{"formula": "bilayer of GaSe-type GaInS2 (S-Ga-In-S from the bottom) on HfSe2 sliding from AbC AbbA to AbC BccB stacking", "case": "stacking sequence read from the bottom up, capital letters denote anions, lattice-matched by strain", "xc": "r2SCAN+rVV10", "remark": "not checked against measurements; the shear stress is rough", "peak interlayer shear stress (out of AbC AbbA stacking) [MPa]": 394}
{"formula": "Si2H6(ads) → SiH3SiH2(ads) + H(ads) on Si-terminated CoSi2(111), acac-precovered at 3.4 nm⁻²", "case": "1.49 nm² cell, acac: acetylacetonate", "xc": "harmonic transition-state theory on rev-vdW-DF2", "remark": "this method missed its lab check on clean surfaces' barriers; the layer has a lower arrangement that the search missed; the surface itself rearranges; the layer rearranges into a higher form than its reference, and a lower one may exist", "log10 of the forward rate constant in s⁻¹ at 200 °C": 0.5, "log10 of the forward rate constant in s⁻¹ at 300 °C": 2.2, "log10 of the forward rate constant in s⁻¹ at 400 °C": 3.4, "log₁₀ of the reaction probability per gas-surface collision at 300 °C, without blocking by the layer": -10.7}
{"formula": "amorphous form of Ga2O3", "case": "Ga atom (with a share of the trapped electrons; neighbours O at 1.88, 1.97, 1.97 and 2.19 Å; nearest metal Ga at 2.41 Å; 3.28 Å from the defect) at interstitial H (charge -1; as a hydroxyl; nearest metals Ga at 2.4 Å, Ga at 2.5 Å, Ga at 2.7 Å, Ga at 3.3 Å and Ga at 3.3 Å)", "xc": "DFT-r2SCAN", "remark": "not checked against measurements; a learned potential made the glass; metals trap two of the electrons; includes a lasting rearrangement of the glass; without the cell's charged background, about 0.2 eV higher per unit of positive charge; with the core hole its sign may differ", "initial-state Ga 1s core-level shift (CLS) from the mean Ga binding energy in the defect-free film [eV]": -0.46, "Ga 1s binding energy shift in the initial-state approximation, relative to the same atom without the defect [eV]": -0.26}
{"formula": "cation-codoped polar orthorhombic HfO2 containing Sr (3.12% of cation sites) and W (3.12% of cation sites)", "case": "σ = 0, Hf30SrWO64 SQS (one configuration), homogeneous P reversal through P4_2/nmc", "xc": "r2SCAN+rVV10", "remark": "the tetragonal structure is distorted", "transition-state volume per cation [Å3]": 33.63, "calculated bandgap energy (at the transition state) [eV]": 3.30}
{"formula": "cubic ordered Mg0.25Zn0.75Se", "sg": "P-43m", "case": "substitutional calcium on the zinc site, ordered alloy, chemical potentials referenced to the elemental phases", "xc": "r2SCAN with HSE06 band edges", "remark": "not converged with the cell's size; not checked against measurements", "E_form (EF at midgap) [eV]": -1.81, "equilibrium charge state for a mid-gap Fermi level [e]": 0.00}
{"formula": "the gas-phase ligand exchange MoO2Cl2 + In(CH3)3 → MoO2(CH3)Cl + In(CH3)2Cl", "xc": "ωB97X-D3(BJ)", "activation entropy on the singlet pathway, T = 298 K, p = 1 bar, separated-reactant reference [J/(mol K)]": -185.7, "zero-point part of the transition-state enthalpy, singlet route, relative to infinitely separated reactants [kJ/mol]": 5.3}
{"formula": "second transition state in the aqueous cleavage of the Ge-O bond of Ge(GeH3)2(OH)-OGeH3 (a cluster model of germanium's native oxide) by HCl", "case": "3 further explicit waters, etchant at 1 mol/L, its parts already together, associative path; at this point: Ge-O breaks", "xc": "B3LYP-D4/C-PCM", "length of the Ge–O bond to the leaving group [Å]": 2.442, "magnitude of the unstable-mode frequency [cm-1]": 96}
{"formula": "amorphous In-Ga-Zn oxide (In:Ga:Zn = 1:1:4)", "case": "Zn atom (bonded to 5 O; to 4 O without the defect; 3.72 Å from the defect) at interstitial H (charge +1; as a hydroxyl; nearest metals Zn at 2.4 Å, Ga at 2.4 Å, Zn at 2.6 Å, In at 2.7 Å and Ga at 2.8 Å)", "xc": "DFT-r2SCAN", "remark": "such values missed their lab check; a learned potential made the glass; includes a lasting rearrangement of the glass", "electric quadrupole interaction constant C_Q(⁶⁷Zn) [MHz]": 7.6, "EFG asymmetry parameter η": 0.52}
{"formula": "zinc-blende InP", "sg": "F-43m", "case": "Be on In's site next to N on P's site, in its lowest form at each charge", "xc": "DD-r2SCAN", "remark": "the pair may not be bound", "relaxation volume of the defect with charge -1, electron chemical potential at the VBM [Å3]": -49.8, "relaxation volume for q = -1, EF at the CBM [Å3]": -63.9, "linear strain dependence of the formation energy under in-plane biaxial tension on (001), defect charge -1, Fermi level pinned at the valence band edge [meV/%]": 201, "minimum ∂E_form/∂ε over orientations, uniaxial tension along [110] with lateral relaxation, charge state -1, Fermi level at Ev [meV/%]": 88, "formation energy change per unit tensile strain under [110] uniaxial stress, highest value over orientations, q = -1, EF at the valence band maximum [meV/%]": 111}
{"formula": "reaction Ni(Me-amd)2* → Ni(Me-amd)* + Me-amd* on Ni/Si-terminated NiSi(111) precovered with 1.3 Me-amd per nm²", "case": "1.54 nm² cell, Me-amd: N,N'-dimethylacetamidinate", "xc": "harmonic transition-state theory on r2SCAN+rVV10//rev-vdW-DF2", "remark": "the same calculation in rev-vdW-DF2 missed its lab check on clean surfaces' barriers; the surface itself rearranges; may be too fast, as any rise to the separated fragments isn't counted", "log10 of the forward rate constant in s⁻¹ at 200 °C": 6.8, "log10 of the forward rate constant in s⁻¹ at 300 °C": 8.0, "log10 of the forward rate constant in s⁻¹ at 400 °C": 8.8, "log₁₀ of the reaction probability per gas-surface collision at 300 °C, without blocking by the layer": 0.0}
{"formula": "wurtzite AlN(0001) film sandwiched between Ti-terminated TiN(111) electrodes under short-circuit conditions", "case": "8 cation planes thick, rock-salt TiN strained to fit the film, abrupt single-domain model, with 1 N added for each outermost cation at its top interface, polarized toward the top interface", "xc": "PBEsol with a finer k-mesh on r2SCAN+rVV10 geometries", "remark": "the same calculation in HSE06 missed its lab check", "n-type SBH (polarization away from the interface) [eV]": 1.87, "electron barrier Φe at the interface with positive bound polarization charge [eV]": 2.72, "hole Schottky barrier height with polarization pointing away from the interface [eV]": 2.37, "hole injection barrier at the electrode to which the polarization points [eV]": 1.53}
{"formula": "α-cristobalite SiO2(101) surface with 4.9 single silanol groups per nm²", "case": "C atom (in C13H17O4Zr; bonded to H, O and 2 C; one of 2 alike) of the adsorbed product of the step O-Zr(MeCp)2(OMe)* + O3 → O-Zr(MeCp)(OMe)(MeCpO3)* (earlier: Zr(MeCp)2Me(OMe) binds at O-H and loses Me as CH4), at a coverage of 0.61/nm²", "xc": "HSE06 ΔSCF on r2SCAN+rVV10 geometries", "remark": "not checked against measurements; the product may have lower forms", "core-level C 1s binding-energy shift (relative to C bonded to H, 2 C and Zr in gaseous Zr(MeCp)2Me(OMe), a mean over 4 such atoms) [eV]": 2.52}
{"formula": "Ge(100)-(2×1):SH,H with one SH and one H per dimer and the SH groups aligned along one side of the row", "case": "reaction S-H* + WF6 → S-WF5* + HF (first ligand exchange), 1.28 nm² surface cell", "xc": "r2SCAN+rVV10", "ZPE correction to the activation barrier, relative to the adsorbed state [eV]": -0.03, "ΔE_ZPE of the TS with respect to the separated reactants [eV]": -0.02, "ZPE shift of the initial-state adsorption energy (before reaction) [eV]": 0.01, "zero-point vibrational contribution to the energy of reaction, from isolated reactants to isolated products [eV]": -0.02}
{"formula": "PtSSe-on-GaS bilayer, AbbA CaB stacked, with the PtSSe layer ordered Se-Pt-S upward", "case": "stacking sequence read from the bottom up, capital letters denote anions, lattice-matched by strain", "xc": "HSE06 on r2SCAN+rVV10 geometries", "remark": "not checked against measurements", "calculated bandgap energy [eV]": 2.27}
{"formula": "β-Si3N4(0001) (NH2: 6.0 nm⁻², NH: 6.0 nm⁻²)", "case": "band of the rock of NH2 bonded to Si (mixed with the Si-N stretch of NH2 bonded to Si; the higher in wavenumber of 2 such; 4 modes per cell) at the reacting site after the step N-MoF5* + NH3 → N-MoF4(NH2)* + HF (earlier: MoF6 binds at N-H and loses F as HF; one surface proton had also moved), cell area 1.5 nm²", "xc": "r2SCAN+rVV10", "remark": "such values missed their lab check in r2SCAN+rVV10; the product may have lower forms; less sure, as it couples to atoms that were held", "ν̃_harm of the band's lowest-wavenumber component [cm-1]": 865, "ω_harm (highest mode of the band) [cm-1]": 925, "harmonic wavenumber for polarization perpendicular to the surface [cm-1]": 901, "harmonic frequency for in-plane polarization [cm-1]": 891}
{"formula": "an extra Bi atom in amorphous Zr41Si11N48", "case": "relaxed from the largest voids, mean over sites", "xc": "DFT-r2SCAN", "remark": "a learned potential made the glass", "atoms-in-molecules (AIM) charge on Bi in its relaxed site [e]": -0.59, "Bader volume of Bi at its equilibrium site [Å3]": 30.4, "magnetic moment on Bi at its relaxed site [μ_B]": 0, "nearest-neighbor distance of Bi in the relaxed structure [Å]": 2.67}